We ran HSE06 + spin-orbit coupling on hole-type charge carriers in disodium tetrafluoroberyllate (Na₂BeF₄) (P2₁/c) (remark: The holes are so heavy that they may hop rather than move in bands, which the calculation assumes) and found that its Seebeck coefficient α for a doping density of 1e+18/cm³ at 900 K is 938 μV/K, its Seebeck coefficient α for a doping density of 1e+19/cm³ at 900 K is 739 μV/K, its Seebeck coefficient α for a doping density of 1e+20/cm³ at 900 K is 541 μV/K and its Seebeck coefficient α for a doping density of 1e+21/cm³ at 900 K is 342 μV/K.